Simulation summary

Calculations on V2Be3O8 (#146) (temperature: 300) with HSE yield a lattice thermal conductivity in its best direction at 300 K by the Boltzmann equation in HSE06 of 12.76 W/(m K), a mean lattice thermal conductivity with one isotope of each element at 300 K by the Boltzmann equation in HSE06 of 11.09 W/(m K), a share of the heat-carrying phonons' scattering that is by four-phonon collisions at 300 K by the Boltzmann equation in HSE06 of 6.6 %, a free path beyond which half of the heat is carried at 300 K by the Boltzmann equation in HSE06 of 139.9 nm, a lattice thermal conductivity along a at 300 K by the Boltzmann equation in HSE06 of 10.25 W/(m K) and a lattice thermal conductivity along b at 300 K by the Boltzmann equation in HSE06 of 10.25 W/(m K).
Calculations on GeVB2O6 (#148) (temperature: 300) with HSE (remark: without scattering by spins) yield a lattice thermal conductivity in its best direction at 300 K by the Boltzmann equation in HSE06 of 28.68 W/(m K), a mean lattice thermal conductivity with one isotope of each element at 300 K by the Boltzmann equation in HSE06 of 25.51 W/(m K), a lattice thermal conductivity along a at 300 K by the Boltzmann equation in HSE06 of 28.68 W/(m K), a lattice thermal conductivity along b at 300 K by the Boltzmann equation in HSE06 of 28.68 W/(m K) and a lattice thermal conductivity along c at 300 K by the Boltzmann equation in HSE06 of 16.97 W/(m K).
Calculations on SnGeO4 (Cmmm) (temperature: 300) with HSE yield a lattice thermal conductivity in its best direction at 300 K by the Boltzmann equation in HSE06 of 40.22 W/(m K), a mean lattice thermal conductivity with one isotope of each element at 300 K by the Boltzmann equation in HSE06 of 34.71 W/(m K), a share of the heat-carrying phonons' scattering that is by four-phonon collisions at 300 K by the Boltzmann equation in HSE06 of 3.3 %, a free path beyond which half of the heat is carried at 300 K by the Boltzmann equation in HSE06 of 69.1 nm, a lattice thermal conductivity along a at 300 K by the Boltzmann equation in HSE06 of 25.85 W/(m K) and a lattice thermal conductivity along b at 300 K by the Boltzmann equation in HSE06 of 34.13 W/(m K).
With HSE, we obtain for CuAlSi2As4 (Pc) a lattice thermal conductivity in its best direction at 300 K by the Boltzmann equation in HSE06 of 22.38 W/(m K).
With HSE, we obtain for SnIn2ZnP4 (#111) (temperature: 300) a lattice thermal conductivity in its best direction at 300 K by the Boltzmann equation in HSE06 of 44.55 W/(m K), a mean lattice thermal conductivity with one isotope of each element at 300 K by the Boltzmann equation in HSE06 of 47.25 W/(m K), a share of the heat-carrying phonons' scattering that is by four-phonon collisions in HSE06 at 300 K of 20 %, a free path beyond which half of the heat is carried at 300 K by the Boltzmann equation in HSE06 of 490.4 nm, a lattice thermal conductivity along a at 300 K by the Boltzmann equation in HSE06 of 44.05 W/(m K) and a lattice thermal conductivity along b at 300 K by the Boltzmann equation in HSE06 of 44.05 W/(m K).
With HSE, we obtain for cubic Sc2O3 (Ia-3) (temperature: 300) a lattice thermal conductivity in its best direction at 300 K by the Boltzmann equation in HSE06 of 14.22 W/(m K), a mean lattice thermal conductivity with one isotope of each element at 300 K by the Boltzmann equation in HSE06 of 14.25 W/(m K), a share of the heat-carrying phonons' scattering that is by four-phonon collisions at 300 K by the Boltzmann equation in HSE06 of 2.2 %, a free path beyond which half of the heat is carried at 300 K by the Boltzmann equation in HSE06 of 71.3 nm, a lattice thermal conductivity along a at 300 K by the Boltzmann equation in HSE06 of 14.22 W/(m K) and a lattice thermal conductivity along b at 300 K by the Boltzmann equation in HSE06 of 14.22 W/(m K). When Sc2O3 (Ia-3) is measured, the thermal conductivity is 18 W/(m K) (single crystal, undoped).
With HSE, we obtain for NbSbO5 (#12) a lattice thermal conductivity in its best direction at 300 K by the Boltzmann equation in HSE06 of 26.58 W/(m K).
Calculations on BiCs2Sb (#14) with HSE yield a lattice thermal conductivity in its best direction at 300 K by the Boltzmann equation in HSE06 of 0.40 W/(m K).
Calculations on α-Zn3P2O8 (#15) (temperature: 300) with HSE yield a lattice thermal conductivity in its best direction at 300 K by the Boltzmann equation in HSE06 of 3.99 W/(m K), a mean lattice thermal conductivity with one isotope of each element at 300 K by the Boltzmann equation in HSE06 of 3.33 W/(m K), a share of the heat-carrying phonons' scattering that is by four-phonon collisions at 300 K by the Boltzmann equation in HSE06 of 26.7 %, a free path beyond which half of the heat is carried at 300 K by the Boltzmann equation in HSE06 of 38.5 nm, a lattice thermal conductivity along a at 300 K by the Boltzmann equation in HSE06 of 3.95 W/(m K) and a lattice thermal conductivity along b at 300 K by the Boltzmann equation in HSE06 of 3.35 W/(m K).
Calculations on calcite-type GaBO3 (temperature: 300) with HSE yield a lattice thermal conductivity in its best direction at 300 K by the Boltzmann equation in HSE06 of 15.86 W/(m K), a mean lattice thermal conductivity with one isotope of each element at 300 K by the Boltzmann equation in HSE06 of 15.94 W/(m K), a share of the heat-carrying phonons' scattering that is by four-phonon collisions at 300 K by the Boltzmann equation in HSE06 of 2.9 %, a free path beyond which half of the heat is carried at 300 K by the Boltzmann equation in HSE06 of 34.8 nm, a lattice thermal conductivity along a at 300 K by the Boltzmann equation in HSE06 of 15.54 W/(m K) and a lattice thermal conductivity along b at 300 K by the Boltzmann equation in HSE06 of 15.54 W/(m K).
With HSE, we obtain for Sc2Ni2SnTe (P-4m2) (temperature: 300) a lattice thermal conductivity in its best direction at 300 K by the Boltzmann equation in HSE06 of 10.93 W/(m K), a mean lattice thermal conductivity with one isotope of each element at 300 K by the Boltzmann equation in HSE06 of 11.41 W/(m K), a share of the heat-carrying phonons' scattering that is by four-phonon collisions at 300 K by the Boltzmann equation in HSE06 of 4.1 %, a free path beyond which half of the heat is carried at 300 K by the Boltzmann equation in HSE06 of 41.0 nm, a lattice thermal conductivity along a at 300 K by the Boltzmann equation in HSE06 of 10.93 W/(m K) and a lattice thermal conductivity along b at 300 K by the Boltzmann equation in HSE06 of 10.93 W/(m K).
Calculations on Ca2SnO4 (Pbam) with HSE yield a lattice thermal conductivity in its best direction at 300 K by the Boltzmann equation in HSE06 of 15.85 W/(m K).
With HSE, we obtain for SrCu2O2 (I41/amd) (temperature: 300) a lattice thermal conductivity in its best direction at 300 K by the Boltzmann equation in HSE06 of 2.55 W/(m K), a mean lattice thermal conductivity with one isotope of each element at 300 K by the Boltzmann equation in HSE06 of 2.39 W/(m K), a share of the heat-carrying phonons' scattering that is by four-phonon collisions at 300 K by the Boltzmann equation in HSE06 of 19.7 %, a free path beyond which half of the heat is carried at 300 K by the Boltzmann equation in HSE06 of 11.1 nm, a lattice thermal conductivity along a at 300 K by the Boltzmann equation in HSE06 of 2.30 W/(m K) and a lattice thermal conductivity along b at 300 K by the Boltzmann equation in HSE06 of 2.30 W/(m K).